| crystal | symmetry | system | theory | remark | result |
|---|---|---|---|---|---|
| N4 Nb1 Ti3 | Pm-3m, #221 | - | DFT (r2SCAN) | - | density of states within about 0.2 eV of the Fermi level 0.433 states/eV per atom |
| Nb1 O4 Ru1 | Cmmm, #65 | - | rSCAN | - | density of states within about 0.2 eV of the Fermi level 0.387 states/eV per atom; spin polarisation near the Fermi level -68.61 %; largest spin moment on one atom 1.011 μB |
| S4 W1 Zr1 | P-6m2, #187 | in the WMoS4 lattice | optB88-vdW | doubtful | density of states within about 0.2 eV of the Fermi level 0.175 states/eV per atom |
| MnHgSSe | R3m | - | DFT (LDA) | not the ground state; doubtful | density of states within about 0.2 eV of the Fermi level 0.379 states/eV per atom |
| C1 Mo1 N2 Ti2 | Imm2, #44 | - | DFT (PBEsol) | - | density of states within about 0.2 eV of the Fermi level 0.409 states/eV per atom |
| Cu2 Li1 P2 | I4/mmm, #139 | +2.4% [001] uniaxial strain | DFT (LDA) | - | density of states within about 0.2 eV of the Fermi level 0.178 states/eV per atom; energy relative to the unstrained cell 4.647 meV/atom; uniaxial stress, positive in tension 4.400 GPa |
| Ga1 Mn1 Pt1 | P63/mmc, #194 | -0.5% [1-100] uniaxial strain | DFT (PBEsol) | - | density of states within about 0.2 eV of the Fermi level 0.576 states/eV per atom; spin polarisation near the Fermi level -31.16 %; largest spin moment on one atom 3.264 μB; energy relative to the unstrained cell 0.177 meV/atom; uniaxial stress, positive in tension -0.782 GPa |
| Ba1 O6 Ru2 Sr1 | Imm2, #44 | - | LAK | - | density of states within about 0.2 eV of the Fermi level 0.284 states/eV per atom; spin polarisation near the Fermi level -81.96 %; largest spin moment on one atom 1.434 μB |
| Ga6 S1 Se2 Te6 | - | free-standing 2D crystal | PBE+D3(BJ) | - | density of states within about 0.2 eV of the Fermi level 0.325 states/eV per atom |
| Mo1 Re1 S2 Se2 | P-6m2, #187 | - | DFT (PBEsol) | - | density of states within about 0.2 eV of the Fermi level 0.521 states/eV per atom; largest spin moment on one atom 0.000 μB |
| monoclinic BaBiO3 | C2/m | +2% biaxial strain in the (100) plane | PBE+D3(BJ) | - | density of states within about 0.2 eV of the Fermi level 0.046 states/eV per atom; energy relative to the unstrained cell 9.051 meV/atom; mean in-plane stress, positive in tension 4.097 GPa |
| DyNiSb | F-43m | - | DFT (PBEsol) | - | density of states within about 0.2 eV of the Fermi level 4.892 states/eV per atom; mean Fermi velocity 0.236 10⁵ m/s; spin polarisation near the Fermi level -98.84 %; largest spin moment on one atom 4.829 μB |